## BiIrP(001) surface in P2₁/c, #14, 5.9 Å thin film
PBEsol results
theoretical energy gap: 0.00 eV

## Sn₂PdLa in Cmcm, #63
r2SCAN results
lattice parameter a: 4.563 Å
unit-cell edge length b: 19.21 Å
unit-cell edge length c: 4.632 Å
ρ_calc: 7.895 g/cm³
average nearest-neighbor distance: 2.843 Å
minimum interatomic distance: 2.595 Å

## ZnRuHf₂(110) surface in P4/mmm, #123, 13.6 Å thin film
r2SCAN results
work function Φ: 4.31 eV

## AlHf₄P in I422, #97
r2SCAN results
lattice parameter a: 6.591 Å
unit-cell edge length c: 5.179 Å
ρ_calc: 11.39 g/cm³
average nearest-neighbor distance: 2.736 Å
minimum interatomic distance: 2.590 Å

## Al₃GaIn₂As₆ in P1, #1, Tl_Ga defect, substituted fraction x = 1/4
r²SCAN+SOC results
remark: doubtful: it includes the strain energy of another functional's geometry
substitution energy E_sub: 1.04 eV

## Pt₃Mo in Pmmm, #47
r2SCAN results
volume: 15.2 Å³ per atom

## WRuGe2 in Fm-3m
HSE06 results
density of electronic states g(E) within roughly 0.4 eV on either side of the Fermi level: 0.949 states/eV per atom

## CoSc₂Si₂ in P4/mbm, #127, Co_Si⁰ defect, supercell size: 30 atoms, reference: pure elements
r²SCAN+rVV10 results
formation energy E_f: 2.21 eV